Computed values

crystal	system	functional	result
free pair of neutral chromium and germanium atoms	sign convention: + for a positive Ge end, state: lowest found	scalar-relativistic r2SCAN	μ at 0.25 Å separation 1.40 D; μ at 0.3 Å separation -1.14 D; μ at 0.35 Å separation -1.48 D; μ at 0.4 Å separation -2.94 D; μ at 0.45 Å separation -3.71 D; μ at 0.5 Å separation -4.25 D
gaseous Ga(C9H19N2)2Cl (C9H19N2 has SMILES CCC(=NC(C)C)[N-]C(C)C)	from the crystal with space group C2/c, 2 formula units per primitive cell, hypothetical packing copied from the Al analogue	rev-vdW-DF2	electric dipole moment 5.04 D; mean Ga–Cl bond distance 2.226 angstrom; mean Ga–N bond distance 2.053 angstrom
free pair of neutral hydrogen and palladium atoms	sign convention: + for a positive Pd end, state: lowest found	scalar-relativistic r2SCAN	μ at 1.2 Å separation 1.45 D; μ at 1.3 Å separation 1.60 D
an isolated pair of neutral Nb and Ta atoms	lowest electronic state found, positive if the Ta end is positive	scalar-relativistic r2SCAN	μ at 0.35 Å separation -1.26 D; μ at 0.4 Å separation 0.13 D; μ at 0.45 Å separation -4.71 D; μ at 0.5 Å separation -1.10 D; μ at 0.6 Å separation 1.15 D; μ at 0.7 Å separation 0.88 D
gaseous GaC8H20N, the monomer of Ga2(NEt2)2(tBu)2H2	from the crystal with space group P21/c, 2 formula units per primitive cell	rev-vdW-DF2	electric dipole moment 0.84 D
gaseous VO(OMe)3	name: trimethoxooxovanadium	ωB97M-V without VV10//ωB97X-D3(BJ)	electric dipole moment 0.75 D
gaseous HfCp(OH)Cl2	-	ωB97X-D3(BJ)	electric dipole moment 4.60 D
gaseous TiCpF3	name: (cyclopentadienyl)trifluorotitanium	ωB97M-V without VV10//ωB97X-D3(BJ)	electric dipole moment 3.81 D
free pair of neutral copper and zirconium atoms	sign convention: + for a positive Zr end, state: lowest found	scalar-relativistic r2SCAN	μ at 0.6 Å separation 4.38 D; μ at 0.7 Å separation 4.22 D; μ at 0.8 Å separation 4.76 D; μ at 0.9 Å separation 5.15 D; μ at 1 Å separation 5.31 D; μ at 1.1 Å separation 5.24 D
gaseous ZnMe(NCO)	-	PBE0-D3(BJ)	molecular dipole moment 3.92 D; E_HOMO -8.11 eV; calculated E_LUMO − E_HOMO 7.41 eV; ZPE 128.1 kJ mol⁻¹; standard-state entropy at 298 K 340 J/(mol K); ω of the strongest IR band (harmonic) 2379 cm⁻¹
gaseous Zn(iPr)	name: isopropylzinc	ωB97M-V without VV10//ωB97X-D3(BJ)	electric dipole moment 0.63 D
gaseous Te(OH)(OEt)	name: ethoxo(hydroxo)tellurium	ωB97M-V without VV10//ωB97X-D3(BJ)	electric dipole moment 0.38 D
gaseous ZnMe(OCH2CF3)	-	PBE0-D3(BJ)	molecular dipole moment 1.83 D; E_HOMO -7.88 eV; calculated E_LUMO − E_HOMO 7.29 eV; ZPE 217.4 kJ mol⁻¹; standard-state entropy at 298 K 422 J/(mol K); ω of the strongest IR band (harmonic) 1204 cm⁻¹
gaseous Sn(StBu)4	from the crystal with space group P-421c, 2 formula units per primitive cell	rev-vdW-DF2	electric dipole moment 0.01 D; lowest harmonic wavenumber 23 cm⁻¹; mean Sn–S bond distance 2.436 angstrom
gaseous CI	name: iodomethylidyne radical	ωB97M-V without VV10//ωB97X-D3(BJ)	electric dipole moment 1.76 D
gaseous Ca(OtBu)2	-	PBE0-D3(BJ)	molecular dipole moment 1.17 D; E_HOMO -6.58 eV; calculated E_LUMO − E_HOMO 5.26 eV; ZPE 654.2 kJ mol⁻¹; standard-state entropy at 298 K 529 J/(mol K); ω of the strongest IR band (harmonic) 1246 cm⁻¹
free pair of neutral zirconium and cesium atoms	sign convention: + for a positive Cs end, state: lowest found	scalar-relativistic r2SCAN	μ at 1.4 Å separation -0.01 D; μ at 1.5 Å separation -0.01 D; μ at 1.6 Å separation 0.14 D; μ at 1.8 Å separation 0.70 D; μ at 2 Å separation 1.65 D; μ at 2.2 Å separation 2.99 D
free pair of neutral oxygen and tellurium atoms	sign convention: + for a positive Te end, state: lowest found	scalar-relativistic r2SCAN	μ at 0.5 Å separation 2.13 D; μ at 0.6 Å separation -0.94 D; μ at 0.7 Å separation -1.78 D; μ at 0.8 Å separation -2.32 D; μ at 0.9 Å separation -2.76 D; μ at 1 Å separation -1.69 D
gaseous [GeF2]2	-	PBE0-D3(BJ)	molecular dipole moment 0.02 D; E_HOMO -8.55 eV; calculated E_LUMO − E_HOMO 6.62 eV; ZPE 23.0 kJ mol⁻¹; standard-state entropy at 298 K 375 J/(mol K); ω of the strongest IR band (harmonic) 400 cm⁻¹
gaseous Pt(C5Me5)Me3	-	PBE0-D3(BJ)	molecular dipole moment 3.04 D; E_HOMO -5.77 eV; calculated E_LUMO − E_HOMO 5.43 eV; ZPE 873.1 kJ mol⁻¹; standard-state entropy at 298 K 613 J/(mol K); ω of the strongest IR band (harmonic) 3028 cm⁻¹
gaseous IrH(CO)2	-	ωB97X-D3(BJ)	electric dipole moment 1.49 D
gaseous MoF5(NH2)	name: amidopentafluoromolybdenum	ωB97M-V without VV10//ωB97X-D3(BJ)	electric dipole moment 4.07 D
free pair of neutral silicon and antimony atoms	sign convention: + for a positive Sb end, state: lowest found	scalar-relativistic r2SCAN	μ at 0.25 Å separation 0.24 D; μ at 0.3 Å separation -0.93 D; μ at 0.35 Å separation -1.55 D; μ at 0.45 Å separation -2.24 D; μ at 0.5 Å separation -1.14 D; μ at 0.6 Å separation 1.05 D
free pair of neutral rhodium and xenon atoms	sign convention: + for a positive Xe end, state: lowest found	scalar-relativistic r2SCAN	μ at 2.4 Å separation -0.03 D; μ at 2.6 Å separation 0.31 D
an isolated pair of neutral Ti and W atoms	lowest electronic state found, positive if the W end is positive	scalar-relativistic r2SCAN	μ at 0.3 Å separation 0.15 D; μ at 0.35 Å separation 3.46 D; μ at 0.4 Å separation 1.84 D; μ at 0.45 Å separation -0.64 D; μ at 0.5 Å separation -2.64 D; μ at 0.6 Å separation -3.17 D
free pair of neutral technetium and thallium atoms	sign convention: + for a positive Tl end, state: lowest found	scalar-relativistic r2SCAN	μ at 1.5 Å separation -1.66 D; μ at 1.6 Å separation -1.59 D; μ at 1.8 Å separation -0.39 D; μ at 2 Å separation -0.33 D; μ at 2.2 Å separation -0.25 D; μ at 2.4 Å separation -0.17 D
gaseous [MgBr2]2	name: magnesium dibromide dimer	ωB97M-V without VV10//ωB97X-D3(BJ)	electric dipole moment 0.02 D
gaseous W(SiMe3)F5	-	PBE0-D3(BJ)	molecular dipole moment 3.10 D; E_HOMO -7.75 eV; calculated E_LUMO − E_HOMO 4.29 eV; ZPE 324.3 kJ mol⁻¹; standard-state entropy at 298 K 516 J/(mol K); ω of the strongest IR band (harmonic) 858 cm⁻¹
gaseous [ZnH(OH)]2	-	PBE0-D3(BJ)	molecular dipole moment 0.01 D; E_HOMO -7.89 eV; calculated E_LUMO − E_HOMO 7.30 eV; ZPE 106.3 kJ mol⁻¹; standard-state entropy at 298 K 345 J/(mol K); ω of the strongest IR band (harmonic) 446 cm⁻¹
free pair of neutral boron and tellurium atoms	sign convention: + for a positive Te end, state: lowest found	scalar-relativistic r2SCAN	μ at 1.6 Å separation 0.80 D; μ at 1.8 Å separation 0.42 D
gaseous VOCl	name: chlorooxovanadium	ωB97M-V without VV10//ωB97X-D3(BJ)	electric dipole moment 2.79 D
free pair of neutral iron and arsenic atoms	sign convention: + for a positive As end, state: lowest found	scalar-relativistic r2SCAN	μ at 2 Å separation -3.24 D